Simulation summary

Formula & Symmetry & expt. & Theory & Modulus of elasticity in shear [GPa] & Young modulus [GPa] \\
\hline
Ruddlesden-Popper Sr2HfO4 & I4/mmm & - & r2SCAN & 77 & 195 \\
hexagonal Nd2ZrC2Se & #194 & - & r2SCAN & 73 & 183 \\
DyCoSi3 & I4mm & - & r2SCAN & 78 & 197 \\
monoclinic CaDy2ThS6 & #11 & - & r2SCAN & 41 & 105 \\
cubic Laves phase SrPd2 & #227 & - & r2SCAN & 35 & 93 \\
rhombohedral Sr2AuO2I & #166 & - & r2SCAN & 18 & 49 \\
trigonal Ac2IF5 & #164 & - & r2SCAN & 16 & 41 \\
rhombohedral CoRhO3 & #161 & - & r2SCAN & 131 & 337 \\
orthorhombic K2AsF5 & #63 & - & r2SCAN & 15 & 39 \\
monoclinic HfZrO4 & #4 & - & r2SCAN & 113 & 287 \\
hexagonal WB2P4 & #186 & - & r2SCAN & 130 & 307 \\
Si & - & shear modulus 67 GPa (diamond, 298 K, in the (111) plane), Young's modulus 160 GPa (diamond) & r2SCAN & 69 & 166 \\
orthorhombic ZnBeS2 & #26 & - & r2SCAN & 48 & 122 \\
OsPS & P21/c & - & r2SCAN & 146 & 353 \\
monoclinic LiGaSi2N4 & #6 & - & r2SCAN & 120 & 296 \\
cubic PaIr3Be & #221 & - & r2SCAN & 47 & 132 \\
scheelite HfGeO4 & - & - & r2SCAN & 104 & 273 \\
K2NiF4-type Ca2SiO4 & #139 & Ca2SiO4 (phase not stated): Young's modulus 140 GPa & r2SCAN & 112 & 276 \\
monoclinic Al3BO6 & #4 & - & r2SCAN & 146 & 362 \\
cubic PtSi53 & #216 & - & r2SCAN & 56 & 142 \\
orthorhombic Hf2Ga3 & #43 & - & r2SCAN & 73 & 185 \\
LiLuO2 & I41/amd & - & r2SCAN & 66 & 165 \\
tetragonal BaHo2NiO5 & #127 & - & r2SCAN & 87 & 222 \\
hexagonal WC & - & shear modulus 282 GPa (hexagonal), Young's modulus 720 GPa (hexagonal) & r2SCAN & 297 & 715 \\